First-principles data

Task: estimate the rev-vdW-DF2 result for solid-phase AsF5 (crystal of discrete molecules packed in P63/mmc, 2 f.u. in the primitive cell).
Answer: As-F bond length (avg.) 1.728 Å, minimum intermolecular F–F distance 2.80 Å and minimum intermolecular As–F distance 3.62 Å